monoclinic hafnia (space group P2_1/c, #14), C at the O position adjacent to Zr at the Hf position, charge +3, spin 1/2, on the O site with 3 Hf at a mean 2.08 Å, about C1 symmetry, nucleus: Hf with 6 O at 2.06 to 2.19 Å and 1 C at 2.31 Å, 2.31 Å from the atom with the most spin
functional: HSE
remark: the isotropic part lacks core polarization
isotropic hyperfine coupling constant of ¹⁷⁷Hf: 17.3 MHz
dipolar ¹⁷⁷Hf hyperfine coupling constant T (A∥ = a_iso + 2T): 11.0 MHz